Calculated properties

CoGaAl [P4_2/mmc, no. 131] was studied in BEEF-vdW, where its bulk modulus B equals 117 GPa.